{"compound": "Li4VO2F3", "space_group": "P63/mmc, #194", "method": "r2SCAN+rVV10", "net magnetization [μ_B/atom]": 0.00}
{"compound": "Ca5Cu2N6", "space_group": "I4/mmm, #139", "method": "r²SCAN", "net magnetization [μ_B/atom]": 0.28}
{"compound": "La3Re2N6", "space_group": "I4/mmm, #139", "method": "r²SCAN", "net magnetization [μ_B/atom]": 0.00}
{"compound": "Ba2EuO2I2", "space_group": "I4/mmm, #139", "method": "r2SCAN+rVV10", "remark": "the magnetic order is undecided", "net magnetization [μ_B/atom]": 1.00}
{"compound": "Y2B3C5", "space_group": "Pmc21, #26", "method": "GGA-PBE", "net magnetization [μ_B/atom]": 0.00}
{"compound": "LiLaS2", "space_group": "Cmmm, #65", "method": "HSE", "net magnetization [μ_B/atom]": 0.00}
{"compound": "LaIrSe3", "space_group": "Pnma, #62", "method": "r²SCAN", "net magnetization [μ_B/atom]": 0.00}
{"compound": "KMnRhS3", "space_group": "R3m, #160", "method": "r²SCAN", "net magnetization [μ_B/atom]": 0.00}
{"compound": "AgBrCl4", "space_group": "Pccm, #49", "method": "GGA-PBE", "net magnetization [μ_B/atom]": 0.00}
{"compound": "CsGeF3", "space_group": "R3m, #160", "method": "r²SCAN", "net magnetization [μ_B/atom]": 0.00}
{"compound": "ZnVBrCl3", "space_group": "Pmc21", "method": "r2SCAN+U", "net magnetization [μ_B/atom]": 0.00}
{"compound": "Li5Nd4C", "space_group": "I4mm, #107", "method": "r2SCAN+rVV10", "remark": "4f moments left out; the magnetic order is undecided", "net magnetization [μ_B/atom]": 0.13}
{"compound": "HgF2", "space_group": "P-6m2, #187", "method": "r²SCAN", "remark": "the magnetic order is undecided", "net magnetization [μ_B/atom]": 0.01}
{"compound": "Nb4B3C2", "space_group": "Cmcm, #63", "method": "GGA-PBE", "net magnetization [μ_B/atom]": 0.00}
{"compound": "Co6AlGe6", "space_group": "P6/mmm, #191", "method": "GGA-PBE", "net magnetization [μ_B/atom]": 0.00}
{"compound": "CoSi(PO4)2", "space_group": "C2", "method": "r²SCAN", "net magnetization [μ_B/atom]": 0.00}
{"compound": "ScNiAl4Si2", "space_group": "R-3m, #166", "method": "r²SCAN", "net magnetization [μ_B/atom]": 0.00}
{"compound": "ZnMo3Se4", "space_group": "P1, #1", "method": "r²SCAN", "net magnetization [μ_B/atom]": 0.00}
{"compound": "TlLaSe2", "space_group": "R-3m, #166", "method": "r2SCAN+rVV10", "net magnetization [μ_B/atom]": 0.00}
{"compound": "Li8AlSn", "space_group": "R-3m, #166", "method": "r²SCAN", "net magnetization [μ_B/atom]": 0.00}
{"compound": "HfV2S4", "space_group": "P21212, #18", "method": "r²SCAN", "net magnetization [μ_B/atom]": 0.00}
{"compound": "SrMo2O7", "space_group": "C2, #5", "method": "r²SCAN", "net magnetization [μ_B/atom]": 0.00}
{"compound": "Li2AlF5", "space_group": "P-1, #2", "method": "r²SCAN", "net magnetization [μ_B/atom]": 0.00}
{"compound": "TlBaSe2", "space_group": "I-42m, #121", "method": "r2SCAN+rVV10", "net magnetization [μ_B/atom]": 0.00}